* GeSi$_5$N$_8$ in #82, neutral native N interstitial (N$_{\mathrm{i}}$), 28 atoms/cell: GGA-PBE largest shift of a host atom 0.643 Å
* LaYO3 in P3m1, (11-20) surface, 7.6 Å film: PBE0@PBE ionization energy 5.7 eV
* Mg$_3$Li$_2$Au (10$\bar{1}$0) surface in #164, film thickness 12.0 Å: GGA-PBEsol density of states within about 0.2 eV of the Fermi level 0.416 states/eV per atom
* Zr$_2$CSn MAX phase: PW91 density of states within about 0.4 eV of the Fermi level 0.398 states/eV per atom
* VNbC$_2$ in #166: PET-OMat-S (machine-learned potential) volume 10 Å³ per atom
* TiMoC$_2$ in #166: GGA-PBE lattice constant a 3.059 Å, lattice constant c 15.14 Å, density 6.818 g/cm³, mean distance to the nearest neighbour 2.166 Å, shortest distance between two atoms 2.161 Å
* Cu2CoSnS4 in I-42m, Fe substituting for Co, 1 in 4: SevenNet-l3i5 (machine-learned potential) substitution energy -0.3 eV
* ScTaS$_6$ in #6, neutral S vacancy (V$_{\mathrm{S}}$) (site 6 of 6), 32 atoms/cell: DFT-LDA (remark: doubtful: the moment doesn't fit the electron count, so bands are partly filled on this k-mesh) theoretical gap between filled and empty levels 0.000 eV